Simulation summary

compound, space group, case, theory, remark, result
monoclinic Ni2CuAl3, P21/m, "point defect Al_Ni^0 (site 1 of 2), 24-site supercell", GGA-PBEsol, -, average DOS within approximately ±0.4 eV of the Fermi level 0.251 states/eV per atom
InGa2As3, Pmm2, -, r²SCAN, -, a-axis lattice constant 4.102 Å; lattice parameter b 12.34 Å; lattice parameter c 5.817 Å
tetragonal Hf5ZrV2N8, P4mm, -, GGA-PBEsol, -, enthalpy of formation -1.65 eV per atom
cubic MnAl, Pm-3m, "(110)-oriented surface, 14.4 Å slab", r²SCAN, -, net spin moment 1.69 μ_B/atom
Cr2GaC MAX phase, P63/mmc, "point defect Ag_Ga, substitution level 1/8", GGA-PBEsol, -, average DOS within approximately ±0.4 eV of the Fermi level 0.861 states/eV per atom
Ba3Ru2O7, I4/mmm, -, r²SCAN, -, average DOS within approximately ±0.4 eV of the Fermi level 0.275 states/eV per atom; spin polarization near EF -71.15 %; maximum site-projected spin moment 1.322 μB
triclinic In5AlAs4Sb2, P1, -, r²SCAN, -, theoretical E_gap (HOMO-LUMO) 0.082 eV
Hf3TiIn2Al2, I4mm, -, GGA-PBEsol, -, enthalpy of formation -0.31 eV per atom
orthorhombic In2SnTeO8, Cmmm, "point defect Bi_Sn, substitution level 1/4", PET-OMat-S (machine-learned potential), -, substitution energy 2.27 eV
tetragonal La2RuAgC, P4/mmm, "point defect La_Ru^0, 30-site supercell", r²SCAN, -, average outward displacement of the defect's nearest neighbors 0.340 Å; max. displacement of host atoms 0.340 Å
monoclinic InSnI3, C2/m, "(001)-oriented surface, 11.6 Å slab", HSE06, -, γ_surf 0.04 J m⁻²
monoclinic Sc3Hf2N4, C2/m, -, r2SCAN+SOC, doubtful: it includes the strain energy of another functional's geometry, enthalpy of formation -1.88 eV per atom
tetragonal Zr2PdNi3In2, P-4m2, "point defect V_Ni^0 (site 3 of 3), 32-site supercell", GAM, -, average DOS within approximately ±0.4 eV of the Fermi level 0.721 states/eV per atom
trigonal PtAu2, P-3m1, "(0001)-oriented surface, 14.1 Å slab", LDA, doubtful: it includes the strain energy of another functional's geometry, γ_surf 1.42 J m⁻²
ZnInGaSe3Te, P1, "neutral Ga-on-Te antisite, 35-atom cell", LDA, "doubtful: the moment doesn't fit the electron count, so bands are partly filled on this k-mesh", net magnetic moment of the simulation cell (spin only) 0.894 μB; maximum site-projected spin moment 0.267 μB
monoclinic TiSiGe, Pm, -, WC, -, theoretical VBM–CBM gap 0.00 eV